Computed values

Task: estimate the HSE06+D3(BJ) result for Pb4H6Cl10Si4 (No. 2) (-3.6% uniaxial strain along [100]).
Answer: calculated minimum vertical band gap 3.029 eV and hole effective mass mh* harmonically averaged over directions 5.221 m_0

Task: estimate the TASK result for SnBe3S3Se (No. 25).
Answer: calculated minimum vertical band gap 1.329 eV

Q: What does HSE06+D3 give for C5H7F2N5 (No. 62)?
A: The calculated minimum vertical band gap is 4.519 eV.

Task: estimate the LDA result for MgWN2 (No. 194) (-1% biaxial strain in the (0001) plane).
Answer: calculated minimum vertical band gap 1.781 eV